DFT results

Within HSE06, C22H12N2 (P21/c, No. 14) is found to have a computed electronic band gap of 2.37 eV.

Br5CaCdRb (C2/c, No. 15) was studied in HSE06, where its computed electronic band gap equals 4.59 eV.

Within r2SCAN+rVV10, La4Bi2SbTe (P2/m) is found to have a computed electronic band gap of 0.00 eV.

Within r2SCAN+U, Cr2O5V (I41/amd, No. 141) is found to have a computed electronic band gap of 0.77 eV.

LaHSe (P63/mmc) was studied in HSE06, where its computed electronic band gap equals 2.92 eV.

Cs2F6PbPd (Fm-3m, No. 225) was studied in r²SCAN, where its computed electronic band gap equals 1.82 eV.

Within GW (G₀W₀@r2SCAN), Ba3IrO6Y (R-3c, No. 167) is found to have a computed electronic band gap of 3.62 eV.

Within r²SCAN, Sc2Cu (Cmcm) is found to have a computed electronic band gap of 0.00 eV.

AsHRb2Sn (P21/m, No. 11) was studied in HSE06, where its computed electronic band gap equals 1.09 eV.

Within HSE06, FeLi4MnO6 (C2, No. 5) is found to have a computed electronic band gap of 1.69 eV.

C13H9FN2O4 (P21) was studied in HSE06, where its computed electronic band gap equals 4.13 eV.

Within HSE06, F6O2Pt (R-3, No. 148) is found to have a computed electronic band gap of 0.07 eV.